r²SCAN+rVV10 gives a surface Al atom (bonded to H and 3 N; 0.1 Å above the adsorbate-free surface's top heavy atom) beside reacted SiH3(NiPr2) (split into C6H16NSi (on Al and N) and H (on Al)) on clean AlN(10-10) slab (surface coverage 1.08 nm⁻²) (remark: other products may be lower) a bond length Al-H of 1.61 Å, a shortest bond length Al-N of 1.88 Å and a longest bond length Al-N of 1.98 Å.
r²SCAN+rVV10 gives a surface Al atom (bonded to H and 7 Al; 0.2 Å above the adsorbate-free surface's top heavy atom) beside the adsorbed product of the step H2O → OH* + H* (H2O dissociates at a bond to H) on clean Al(111) surface (surface coverage 0.91 nm⁻²) (remark: the product may have lower forms) a bond length Al-H of 1.65 Å, a shortest bond length Al-Al of 2.67 Å and a longest bond length Al-Al of 3.01 Å.